DFT results

At the r2SCAN meta-GGA level, the (10-1) surface of Ta2N3F in P21 shows an ionization energy of 6.45 eV.